Within r²SCAN+rVV10, the short-circuited Al/BaTiO3/Al heterostructure (tetragonal P4mm film, all layers (001)-oriented) (16 cation planes thick, ending in TiO2 below and BaO above, fcc Al strained to fit the film, started as one domain, polarized away from the top interface, at the interface that the polarization points away from) (remark: not checked against measurements; an electrode reconstructed) is found to have a number of contacts from film O to electrode Al, normalized by interface area of 6.4 per nm², a closest O(film)···Al(electrode) contact of 1.78 Å, an average O(film)–Al(electrode) contact distance of 1.78 Å, a number of contacts from film Ba to electrode Al, normalized by interface area of 31.8 per nm², a closest Ba(film)···Al(electrode) contact of 3.32 Å and an average Ba(film)–Al(electrode) contact distance of 3.56 Å.